Formula	Space group	Method	Result
Ge5STe4	Imm2	r2SCAN meta-GGA	unit-cell parameter a 4.078 Å; cell parameter along the b axis 29.39 Å; c-axis length 4.422 Å; density 5.675 g cm⁻³; mean nearest-neighbour distance 2.726 Å
PbPr2Sc2O7	I4/mmm	DFT (PBEsol)	unit-cell parameter a 4.009 Å; c-axis length 20.52 Å; density 6.957 g cm⁻³; mean nearest-neighbour distance 2.141 Å; shortest center-to-vertex distance in the Pb coordination polyhedron 2.835 Å; largest Pb–ligand distance in the first coordination shell 3.061 Å